Computed values

r²SCAN run on V_Al near the SiO₂/Al₀.₂₅Ga₀.₇₅N interface on the polar faces of Al₀.₂₅Ga₀.₇₅N, 3.9 Å into the Al0.25Ga0.75N from interface 2, the N face, (000-1), of Al0.25Ga0.75N against SiO2, at a site bonded to 4 N, Fermi level at the VBM of Al0.25Ga0.75N, against fcc Al (remark: one site in one model; the defect moves or rebonds away from this site; not converged with the cell's size; not checked against measurements) finished: ΔE_f, charge state +4 = 8.84 eV, ΔE_f, charge state +3 = 8.30 eV, ΔE_f, charge state +2 = 8.94 eV
HSE run on single O₂ molecule in an interstitial position in amorphous 1:2 In-Zn oxide, at a site beside a void where it rests at charge 0 as a triplet O2 molecule, with O bonded to Zn at 2.44 Å, and O bonded to Zn at 2.21 Å, Zn at 2.38 Å, Fermi level at the conduction band minimum, against O2 gas (remark: a learned potential made the glass; not checked against measurements, and a related check on crystals missed; without dispersion; one site in one model) finished: ΔE_f (charge -1) = 0.53 eV, ΔE_f (charge -2) = 0.55 eV
RPBE//rev-vdW-DF2 run on AlClI₃ adsorbed on the Al-terminated NiAl(100) surface (remark: the same calculation in rev-vdW-DF2 missed its lab check; an adsorbate has partly split; some starts fell apart, so it may be short-lived) finished: formation energy referenced to solid Al and gas-phase HCl, HI and H₂ = -6.14 eV
HSE run on In on Al's site near the interface of amorphous Al2O3 on amorphous InGaZnO4, 1.4 Å into the amorphous Al2O3 from interface 2, at a site bonded to 4 O, Fermi level at the VBM of amorphous InGaZnO4, against tetragonal In and fcc Al (remark: one site in one model; a hybrid's energy for a metal is a doubtful reference; not checked against measurements) finished: ΔE_f, charge state 0 = 4.46 eV
r²SCAN run on O vacancy near the interface of orthorhombic Hf₀.₅Zr₀.₅O₂(100) on amorphous Al₂O₃, 5.1 Å into the amorphous Al2O3 from interface 2, at a site bonded to 3 Al, Fermi level at the VBM of orthorhombic Hf0.5Zr0.5O2, against O2 molecules (remark: one site in one model; a lower structure may be missing; not checked against measurements) finished: ΔE_f, charge state +2 = 1.83 eV
DD-PBE0 run on interstitial Cl in amorphous In-Ga-Zn oxide (In:Ga:Zn = 4:1:1), at a site where it rests at charge -1 as a chloride ion, with Cl bonded to Zn at 2.33 Å, Zn at 2.52 Å, In at 2.64 Å, Fermi level at the conduction band minimum, against ½Cl2 (remark: a learned potential made the glass; not checked against measurements; one site in one model; includes a lasting rearrangement of the glass) finished: ΔE_f (charge -1) = -1.36 eV
HSE run on hydrogen interstitial defect in a-In-Ta-O, In/Ta = 5/1, mean over sites, Fermi level at the conduction band minimum, against ½H₂ (remark: a learned potential made the glass; not checked against measurements; single trapped electrons weren't searched, and may be lower in hybrids; some of its traps are shallow in r2SCAN, and may ionise in a larger cell) finished: ΔE_f (charge -1) = 0.44 eV
HSE run on Hf on Si's site near the interface of Hf0.5Zr0.5O2/SiO2 on Si(001), 2.5 Å into the amorphous SiO2 from interface 2, the first interface of SiO2 with Hf0.5Zr0.5O2, at a site bonded to 4 O, Fermi level at the VBM of Si, against hcp Hf and Si (remark: one site in one model; not converged with the cell's size; a hybrid's energy for a metal is a doubtful reference; not checked against measurements) finished: ΔE_f, charge state 0 = -0.82 eV
optB88-vdW//rev-vdW-DF2 run on Ir(100) with an adsorbed Ir atom (remark: the same calculation in rev-vdW-DF2 missed its lab check) finished: formation energy with respect to Ir(s) = 0.74 eV
RPBE//rev-vdW-DF2 run on Rh(cyclo[CCH₂CH₂CHCHCH₂CH₂CH]) adsorbed on the Rh(211) surface pre-covered with O at 15.0 atoms per square nanometre, cell cross-section 1.07 nm^2 (remark: the same calculation in rev-vdW-DF2 missed its lab check on clean surfaces; the surface itself rearranges; the search may have missed a lower arrangement of the layer) finished: formation energy referenced to solid Rh and gas-phase CH₄ and H₂ = 9.73 eV
r²SCAN run on Cl_O defect in a-In-Ga-Zn-O with a cation ratio of In:Ga:Zn = 1:1:2, O site, original bond lengths Ga–O 1.90 Å, Zn–O 2.08 and 2.25 Å, In–O 2.09 Å, E_F at the CBM, referenced to ½Cl₂ and ½O₂ (remark: a learned potential made the glass; not checked against measurements; one site in one model; a lower form exists; includes a lasting rearrangement of the glass) finished: ΔE_f (charge +1) = 1.09 eV
HISS run on interstitial O near SiO₂ on the (0001) and (000-1) faces of 4H-SiC, 0.6 Å into the amorphous SiO2 from interface 2, the C face, (000-1), of 4H-SiC against SiO2, bonded to 1 C + 2 Si at charge +2, bonded to 2 Si at charge -2, Fermi level at the VBM of 4H-SiC, against O2 molecules (remark: one site in one model; its depth differs with its charge; not checked against measurements) finished: ΔE_f, charge state +2 = -2.49 eV
r²SCAN run on one added water molecule (whole or as two hydroxyls) in amorphous Ga-Zn oxide (Ga:Zn = 5:1), mean over sites beside voids, Fermi level at the conduction band minimum, against water vapour (remark: a learned potential made the glass; not checked against measurements, and a related check on crystals missed; without dispersion) finished: ΔE_f, charge 0, two hydroxyls = -0.63 eV, formation energy, charge 0, as a whole molecule = -0.59 eV
HSE06+D3(BJ) run on S_O near the interface of monolayer MoS₂ capped with amorphous HfO₂, 1.4 Å into the amorphous HfO2 from interface 2, at a site bonded to 4 Hf, Fermi level at the VBM of monolayer MoS2, against orthorhombic S8 and O2 molecules (remark: one site in one model; includes a wider rearrangement of the stack; not checked against measurements) finished: ΔE_f, charge state +1 = 2.78 eV, ΔE_f, charge state 0 = 3.79 eV
RPBE//rev-vdW-DF2 run on CFO on O/Ru(0001) at an O precoverage of 9.8 atoms/nm², cell cross-section 1.02 nm^2 (remark: the same calculation in rev-vdW-DF2 missed its lab check on clean surfaces) finished: energy of formation from H₂O(g), CH₄(g), HF(g) and H₂(g) = 2.97 eV
optB88-vdW//rev-vdW-DF2 run on Al(acac)Cl adsorbed on Al-terminated Ni2Al3(10-11), acac: acetylacetonate (remark: the same calculation in rev-vdW-DF2 missed its lab check) finished: formation energy with Al(s), CH₄(g), H₂O(g), HCl(g) and H₂(g) as reference species = -0.45 eV
r2SCAN+rVV10//rev-vdW-DF2 run on SiH2I adsorbed on Si-terminated CoSi2(111) precovered with 1.3 iPr-amd per nm², 1.49 nm² cell, iPr-amd: N,N'-diisopropylacetamidinate (remark: the same calculation in rev-vdW-DF2 missed its lab check on clean surfaces) finished: ΔE_form with SiH₄, HI and H₂ gases as the energy reference = -2.08 eV
optB88-vdW//rev-vdW-DF2 run on Zr(CH3C(CH2)CH3)F3 adsorbed on Al-terminated D023-ZrAl3(110) (remark: the same calculation in rev-vdW-DF2 missed its lab check) finished: formation energy referenced to solid Zr and gas-phase CH₄, HF and H₂ = -4.48 eV
HSE run on O vacancy near an interface of the Al₂O₃/SiO₂/Si(001) stack, 0.9 Å into the amorphous SiO2 from interface 4, the lower (001) face of Si against SiO2, at a site bonded to 2 Si, Fermi level at the VBM of Si, against O2 molecules (remark: one site in one model; not checked against measurements) finished: ΔE_f, charge state 0 = 5.15 eV
optB88-vdW//rev-vdW-DF2 run on CH3N(CH2)CH2CH(CH3)O adsorbed on Al/Cu-terminated θ-CuAl2(101) (remark: the same calculation in rev-vdW-DF2 missed its lab check; the surface itself rearranges) finished: energy of formation from CH₄(g), NH₃(g), H₂O(g) and H₂(g) = 2.91 eV
r2SCAN+rVV10//rev-vdW-DF2 run on SiH3SiH2SiH2 adsorbed on Si-terminated NiSi2(111) precovered with 8.7 Cl per nm², 1.15 nm² cell (remark: the same calculation in rev-vdW-DF2 missed its lab check on clean surfaces; the surface itself rearranges; the layer rearranges into a higher form than its reference, and a lower one may exist) finished: energy of formation from SiH₄(g) and H₂(g) = 0.67 eV
optB88-vdW//rev-vdW-DF2 run on OOH adsorbed on Mo(110) precovered with 10.7 O per nm², 1.12 nm² cell (remark: the same calculation in rev-vdW-DF2 missed its lab check on clean surfaces; a bond is so stretched that an adsorbate may be little more than its pieces; a pose with a barely broken bond is lower; includes a transfer of charge that depends on the cell, and is probably overstated; an adsorbed state may be short-lived; the layer has a lower arrangement that the search missed) finished: energy of formation from H₂O(g) and H₂(g) = 1.75 eV
HISS run on N on O's site in amorphous Ga-Zn oxide (Ga:Zn = 1:2), at an O site originally bonded to Ga at 1.77 Å, Zn at 1.90 Å, Zn at 1.96 Å, Fermi level at the conduction band minimum, against ½N2 and ½O2 (remark: a learned potential made the glass; not checked against measurements, and a related check on crystals missed; a single hole may be bound too weakly; one site in one model) finished: ΔE_f (charge 0) = 4.68 eV
r²SCAN run on near-interface V_Si in the HfO₂/SiO₂/Si(110) gate stack, 0.6 Å into the Si from interface 4, the lower (110) face of Si against SiO2, at a site bonded to 1 O + 3 Si, Fermi level at the VBM of Si, against Si (remark: one site in one model; includes a wider rearrangement of the stack; not checked against measurements) finished: ΔE_f, charge state -1 = 4.09 eV
rev-vdW-DF2 run on TiCl adsorbed on the Al-terminated Al₃Ti(110) surface pre-covered by 10.7 C nm⁻², cell cross-section 1.4 nm^2 (remark: this method missed its lab check on clean surfaces; the surface itself rearranges; an adsorbed state may be short-lived; the layer has a lower arrangement that the search missed; may include a further rebuilding of the surface) finished: formation energy referenced to solid Ti and gas-phase HCl and H₂ = -3.69 eV
r2SCAN+rVV10//rev-vdW-DF2 run on Al(EtCp)Cl adsorbed on Al/Ru-terminated RuAl(110) (remark: the same calculation in rev-vdW-DF2 missed its lab check; an adsorbate's ring lies on the surface, and has nearly left its metal; some starts fell apart, so it may be short-lived; the slab's lower magnetic state isn't used) finished: formation energy referenced to solid Al and gas-phase CH₄, HCl and H₂ = 3.51 eV
r²SCAN run on oxygen vacancy in amorphous mixed Sn–Zn oxide, metal ratio Sn:Zn = 2:1, mean over sites, Fermi level at the conduction band minimum, against ½O₂ (remark: a learned potential made the glass; not checked against measurements; some of its traps are shallow in r2SCAN, and may ionise in a larger cell) finished: ΔE_f (charge 0) = 3.42 eV
HISS run on interstitial H near SiO₂ on Si-strained Si₀.₅Ge₀.₅(001), 0.6 Å into the amorphous SiO2 from interface 1, bonded to 1 Si at charge +1, bonded to 1 Si at charge -1, Fermi level at the VBM of Si0.5Ge0.5, against H2 molecules (remark: one site in one model; includes a wider rearrangement of the stack; its rebonding leaves an atom further out short of a bond; not checked against measurements) finished: ΔE_f, charge state 0 = 0.30 eV, ΔE_f, charge state -1 = 1.31 eV
HSE run on near-interfacial F_i defect in an a-HfO₂/a-InGaZn₄O₇ stack, 4.6 Å into the amorphous HfO2 from interface 1, bonded to 2 Hf at charge +1, bonded to 3 Hf at charge -1, Fermi level at the VBM of amorphous InGaZn4O7, against F2 molecules (remark: one site in one model; includes a wider rearrangement of the stack; not checked against measurements) finished: ΔE_f, charge state 0 = -1.36 eV
r2SCAN+rVV10//rev-vdW-DF2 run on Si(CH3)2(N(C(CH3)(NCH(CH3)2))(CH(CH3)2)) adsorbed on Co(0001) (remark: the same calculation in rev-vdW-DF2 missed its lab check) finished: energy of formation from CH₄(g), NH₃(g), SiH₄(g) and H₂(g) = 5.84 eV
r²SCAN run on near-interfacial Cl_i defect in an a-HfO₂/a-In₃GaZn₂O₈ stack, 0.3 Å into the amorphous In3GaZn2O8 from interface 2, bonded to 1 O + 1 Zn at charge +1, bonded to 2 Hf + 1 Zn at charge -1, Fermi level at the VBM of amorphous In3GaZn2O8, against Cl2 molecules (remark: one site in one model; includes a wider rearrangement of the stack; the defect moves or rebonds away from this site; not converged with the cell's size; not checked against measurements) finished: ΔE_f, charge state -1 = 2.56 eV
r²SCAN run on Ga vacancy near the pseudomorphic Al₀.₂₅Ga₀.₇₅N/GaN(0001) interface, 1.0 Å into the Al0.25Ga0.75N from interface 2, the N face, (000-1), of GaN against Al0.25Ga0.75N, at a site bonded to 4 N, Fermi level at the VBM of GaN, against α-Ga (remark: one site in one model; the defect moves or rebonds away from this site; not converged with the cell's size; not checked against measurements) finished: ΔE_f, charge state +3 = 7.41 eV